Simulation summary

1. BaMg2Si2 in P21/m: r2SCAN meta-GGA electric field gradient V_zz at Ba 6.59 ×10²¹ V/m², η of the EFG at Ba 0.03, Ba quadrupolar coupling constant C_Q (absolute value) 37.6 MHz, Ba NQR frequency ν_NQR (highest line) 18.8 MHz
2. Ba3SnP3 in Pnma: r²SCAN+rVV10 electric field gradient V_zz at Sn -9.98 ×10²¹ V/m², η of the EFG at Sn 0.37
3. C20H11ClN2O2 in P-1: r²SCAN+rVV10 electric field gradient V_zz at Cl 35.1 ×10²¹ V/m², η of the EFG at Cl 0.13, Cl quadrupolar coupling constant C_Q (absolute value) 69.4 MHz, Cl NQR frequency ν_NQR (highest line) 34.8 MHz
4. MgCd3Se4 in P-43m: r²SCAN+rVV10 electric field gradient V_zz at Mg 0.00 ×10²¹ V/m², electric field gradient V_zz at Cd 1.18 ×10²¹ V/m², η of the EFG at Cd 0.00, electric field gradient V_zz at Se -6.15 ×10²¹ V/m², η of the EFG at Se 0.00